Simulation summary

gallium zinc oxide (amorphous, 1 Ga per 5 Zn), Zn atom (bonded to 4 O at 1.94 to 2.08 Å), no defects, quench #4 | LAK on r2SCAN geometries (remark: such values missed their lab check; a learned potential made the glass) | ⁶⁷Zn C_Q 22.7 MHz